Simulation summary

methylated a-SiO2 representing SiOCH, with surface densities of 2.8 nm⁻² for Si-CH3 and 1.4 nm⁻² for OH, reaction O-H* + Ru(EtCp)2 → O-Ru(EtCp)* + EtCpH (Ru(EtCp)2 = bis(ethylcyclopentadienyl)ruthenium) at a full inhibitor layer of HCOOH (bound by HCOOH + OH* → CHO2* + H2O; 1.4 per nm²), less one molecule per cell,, in-plane cell area 1.45 nm², pressure of the gas 10 Pa by transition-state theory on rev-vdW-DF2//r2SCAN+rVV10 (remark: not checked against measurements; one patch of a glass that a learned potential made; the slab may have a lower form; with estimated vibrations) -> log10 of the net rate per site in s⁻¹ at 150 °C, ignoring competing reactions -24.8, log10 of the net rate per site in s⁻¹ at 250 °C, ignoring competing reactions -19.3, log10 of the net rate per site in s⁻¹ at 350 °C, ignoring competing reactions -15.8
F at the coincidence interface of Rh(111) with two sheets of graphene, one solute atom per 0.81 nm², matched at 13:16 surface cells, rotated by 13.9°, graphene strained by -1.6% and -1.6% by rev-vdW-DF2 (remark: not checked against measurements; an idealized interface, with no sites tried inside the graphene) -> energy change on moving the solute from a substitutional site in bulk Rh to the most stable segregation site -3.06 eV